Computed values

## clean (110) surface of tungsten, C atom (in C4H10AlO; bonded to 3 H and Al) of the adsorbed product of the step AlMe2(OiPr) → AlMe(OiPr)* + Me*, coverage 0.88 per nm²
r2SCAN ΔSCF on r2SCAN+rVV10 geometries results
remark: its lab check passed, but had no case like this; the product may have lower forms; a charge-transfer final state, so the main line may lie higher
core-level C 1s binding energy (from the Fermi level, calibrated to one measured line): 283.55 eV

## isolated In adatom on Cl-terminated Si(100)-(2×1) (one Cl per dimer atom)
r2SCAN+rVV10 results
remark: this method missed its lab check on barriers; may depend on the cell and k-mesh
hopping diffusion barrier in the easiest direction: 0.346 eV
hopping diffusion barrier in the second easiest direction: 0.385 eV

## MoP in P-6m2, #187, germanium dopant on a phosphorus site (GeP)
optB86b-vdW on r2SCAN geometries results
remark: not checked against measurements
solution energy (against bulk Ge and bulk P): 1.24 eV

## elementary step Hf(NH₂)F* → Hf(NH)F* + H* at the Hf/N-terminated (100) surface of HfN
optB88-vdW//rev-vdW-DF2 results
remark: this method puts whole depositions too far uphill
reaction energy (each species adsorbed separately): -0.43 eV

## anation of aqueous [HfCl₂(H₂O)₅]²⁺ by Cl⁻ yielding [HfCl₃(H₂O)₄]⁺ + H₂O
ωB97M-V/SMD//B3LYP-D4 with 12 explicit outer waters plus a DLPNO-CCSD(T) correction found without them results
remark: the same calculation in ωB97M-V/SMD missed its lab check; the method's mean absolute error on like measurements is 2.3 log units
log10 of the binding constant at 25 °C: -1.4

## Zn on Si's site near the interface of amorphous SiO2 on amorphous InGaZnO4, 0.8 Å into the amorphous SiO2 from interface 2, at a site bonded to 4 O
hybrid DFT (HSE06) results
remark: one site in one model; a metastable level; includes a wider rearrangement of the stack; not converged with the cell's size; this method missed its lab check; includes rebonding
vertical level above valence band of amorphous InGaZnO4 (charge -1 to -2): 3.19 eV
relaxation energy after the vertical transition (charge -1 to -2): 1.54 eV
vertical level above valence band of amorphous InGaZnO4 (charge -2 to -1): 0.49 eV
relaxation energy after the vertical transition (charge -2 to -1): 1.15 eV
mass-weighted displacement ΔQ between the charge states (-1/-2): 6.1 amu^½ Å

## CH₃ adsorbed on Rh(211) with a precoverage of 2.8 CH₂CHCH₂ nm⁻², 1.07 nm² cell
rev-vdW-DF2 results
shortest bond from adsorbate C to surface Rh: 2.11 Å
shortest bond from adsorbate H to surface Rh: 1.95 Å
longest C-H bond length within the adsorbate: 1.15 Å

## bare (-111) surface of monoclinic HfO₂, surface Hf atom (bonded to 6 O, and to O of the adsorbate; 1.4 Å below the adsorbate-free surface's top heavy atom; one of 2 alike) beside the adsorbed product of the step CCTBA → CO* + C11H10Co2O5* (CCTBA dissociates at its Co-C bond), coverage 0.76 per nm²
HSE06 ΔSCF on r2SCAN+rVV10 geometries results
remark: its lab check passed, but had no case like this; its calibration, in a metal, may not carry over; the product may have lower forms; less sure for a transition metal in a compound
core-level Hf 4f7/2 binding energy (from the vacuum level of the adsorbate-free surface, calibrated to one measured line): 21.70 eV

## initially unpassivated silver (111) surface with oxygen adsorbed to an areal density of 6.9 atoms/nm², reaction O(g) → O(surface), 0.86 nm² cell
RPBE//r2SCAN+rVV10 results
remark: r2SCAN+rVV10 missed its lab check; a rebuilt layer, which a real surface needn't reach
mean reaction energy (from zero up to this coverage): -3.03 eV

## aqueous conversion of [Zn(C3H4N2)2(OH)(H2O)2]⁺ (trigonal bipyramidal, singlet, ligand bound by 2 ring N, protonated at ring N ×2) to [Zn(C3H3N2)(C3H4N2)(H2O)3]⁺ (trigonal bipyramidal, singlet, ligand bound by 2 ring N, protonated at ring N), balanced by liquid water; ligand, in any protonation state: pyrazole
PBE0-D3(BJ)/SMD//B3LYP-D4 with no outer waters results
remark: not checked against measurements
standard Gibbs energy change at 25 °C: -0.8 kJ/mol

## alpha-quartz SiO₂ in P3₂21, #154, cadmium dopant on a silicon site (CdSi), charge +1, spin 3/2, about C1 symmetry, nucleus: O with 1 Si at 1.67 Å, with the most spin
PBEsol on HSE06 geometries results
remark: a lower, rearranged state exists
isotropic ¹⁷O hyperfine coupling a: -16.9 MHz
axial ¹⁷O hyperfine coupling b (A∥ = a + 2b): -27.8 MHz
quadrupole coupling eQVzz/h of ¹⁷O: -8.49 MHz
net spin on the atom (in its Voronoi cell): 0.929 electrons

## bare (-111) surface of monoclinic ZrO₂, C atom (bonded to 3 H and C; one of 2 alike) of intact adsorbed iPrOH, coverage 0.75 per nm²
PBEsol ΔSCF on r2SCAN+rVV10 geometries results
remark: not checked against measurements
core-level C 1s binding-energy shift (relative to C bonded to 3 H and C in gaseous iPrOH, a mean over 2 such atoms): -0.42 eV

## La,Cl-codoped polar orthorhombic Hf₀.₅Zr₀.₅O₂ (Pca2₁) with La on 6.25% of cation sites and Cl on 3.12% of anion sites, stress-free, one quasi-random Hf15Zr15La2O62Cl2 cell
HSE06 on r2SCAN+rVV10 geometries results
remark: not checked against measurements
calculated band gap (counting any defect levels): 5.37 eV

## Al(CH₃)₂ coadsorbed with a pre-existing acetylacetonate adlayer (2.4 acac per nm²) on an Al/Ni-terminated NiAl(110) slab, 1.64 nm² cell, acac: acetylacetonate
optB88-vdW//rev-vdW-DF2 results
remark: the same calculation in rev-vdW-DF2 missed its lab check on clean surfaces
formation energy (against Al(s), CH4(g) and H2(g)): -0.21 eV

## aqueous equilibrium [Ag(H2O)4]⁺ + C10H12N2O8⁴⁻ ⇌ [Ag(C10H12N2O8)(H2O)]³⁻ + 3 H2O, ligand, in any protonation state: ethylenediaminetetraacetate
ωB97M-V/SMD//B3LYP-D4 with 12 explicit outer waters results
remark: this method missed its lab check; the method's mean absolute error on like measurements is 2.5 log units
log10 of the binding constant at 25 °C: 16.6
standard Gibbs energy of reaction at 25 °C: -94.9 kJ/mol

## hydroxylated α-Al2O3(0001), with 15.3 bridging OH per nm², reaction O-H* + TiI4 → O-TiI3* + HI (first ligand exchange), 1.37 nm² cell
r2SCAN+rVV10 results
remark: this method missed its lab check on barriers; a higher saddle may lie on the way
activation barrier (from the adsorbed state): 1.48 eV
transition-state energy (relative to the separated reactants): -0.14 eV
reverse barrier (from an intermediate): 1.41 eV
overall barrier (largest rise from any state to a later one, desorption included): 1.48 eV

## one Zr atom filling a monovacancy 2.5 Å beneath the Cu(110) surface
rev-vdW-DF2 results
remark: this method missed its lab check on pure metals
substitution energy (Zr taken from solid Zr, Cu returned to solid Cu): 0.16 eV
segregation energy (from the like site 3.7 Å deep, negative if this site is favored): -0.28 eV

## amorphous multicomponent oxide with In, Ga and Zn cations in a mole ratio of 10:1:1, O atom (bonded to 3 In and 1 Zn; 2.65 Å from the defect) at an O vacancy holding one H (charge -1; as H on metal; the missing O was bonded to 3 In and 1 Zn; nearest metals In at 2.1 Å, In at 2.1 Å, Zn at 2.2 Å, In at 2.6 Å and Zn at 3.7 Å)
HSE06 on r2SCAN geometries results
remark: such values missed their lab check; a learned potential made the glass; it may ionize in a larger cell; metals trap two of the electrons, and in HSE06 such forms are almost never as stable as charge +1
quadrupole coupling C_Q of ¹⁷O: 2.19 MHz

## Ir in Fm-3m, #225, step edge parallel to [1-12] between (110) terraces, unreconstructed, one layer high, from the vicinal (7 5 -1) surface with terraces 6.6 Å wide, for the Ir atom with 10 neighbours within 3.25 Å
DFT-PBEsol results
outward displacement from the bulk site (normal to the vicinal surface): 0.03 Å
mean change in its bond lengths from the bulk: -0.4 %
centre of its occupied d states (relative to the Fermi level): -3.40 eV

## hydroxylated wurtzite ZnO(0001) surface with 5.6 OH per nm² in bridge sites, N atom (in H3N2; bonded to H and N, and to 2 Zn of the surface) of the adsorbed product of the step OH* + N2H4 → NHNH2* + H2O, coverage 0.92 per nm²
r2SCAN on r2SCAN+rVV10 geometries results
remark: the slab has an unscreened polarization field; the product may have lower forms
Bader charge of N (ground state): -0.88 e
Bader charge of N (with the core hole, counting its charge): -0.88 e
adsorbate's gain of Bader electrons with the core hole (which overstates the charge transfer): 0.39

## gaseous ZnMe(SiH3), name: methyl(silyl)zinc
G0W0@ωB97X-D3(BJ)//ωB97X-D3(BJ) results
remark: not checked against measurements
binding energy of occupied level 8 (counted from the highest, with levels of like energy grouped): 21.8 eV

## rutile TiO₂ in P4₂/mnm, #136, hydrogen interstitial paired with a gallium dopant on a titanium site (Hᵢ–Ga_Ti), charge -1, spin 1/2, about C1 symmetry, nucleus: Ti with 6 O at 1.95 to 2.04 Å, with the most spin
r2SCAN on HSE06 geometries results
remark: not checked against measurements
quadrupole coupling eQVzz/h of ⁴⁷Ti: 7.02 MHz

## the gas-phase protolysis Hf(N(CH3)2)3Cp + HCl → Hf(N(CH3)2)2CpCl + HN(CH3)2
PBE0-D3(BJ)//ωB97X-D3(BJ) results
remark: the same calculation in ωB97M-V missed its lab check on transition metals' reaction enthalpies
reaction enthalpy at 298 K: -117.0 kJ/mol

## amorphous multicomponent oxide with In, Ga and Zn cations in a mole ratio of 2:1:3, Zn atom (neighbours O at 1.93, 1.96, 2.00 and 2.01 Å; nearest metal Zn at 2.77 Å; 2.16 Å from the defect) at an O vacancy (charge +2; the missing O was bonded to 2 Ga and 2 Zn; nearest metals Ga at 2.1 Å, Zn at 2.2 Å, Zn at 2.4 Å, Ga at 2.4 Å and Zn at 3.2 Å)
r2SCAN ΔSCF results
remark: not checked against measurements; a learned potential made the glass; without the cell's charged background, about 0.2 eV higher per unit of positive charge
core-level Zn 2p binding-energy shift (relative to its element's mean in the defect-free film): 0.15 eV